Calculated properties

| compound | symmetry | theory | result |
|---|---|---|---|
| Cu2HgSiSe3S | Cm | r2SCAN shifted to the HSE06 gap | 589 nm index of refraction with vibration direction approximately normal to (100) 3.13; refractive index at 589 nm at 10° to the c axis 3.19; RI at 589 nm (along b) 3.32 |
| Bi$_{2}$CoO$_{3}$(SO$_{4}$) | No. 57 | r2SCAN+U+rVV10 shifted to the HSE06 gap | refractive index n$_{a}$ at 589 nm 2.02; RI at 589 nm (along b) 2.09; refractive index along the c axis at 589 nm 2.11 |
| Ce$_{2}$TeS$_{2}$ | No. 164 | r2SCAN+rVV10 shifted to the HSE06 gap | n$_{o}$(589 nm) 2.60; refractive index along the c axis at 589 nm 2.54 |
| RbK2CdH5 | I4/mcm | r2SCAN shifted to the HSE06 gap | n$_{o}$(589 nm) 1.74; refractive index along the c axis at 589 nm 1.76 |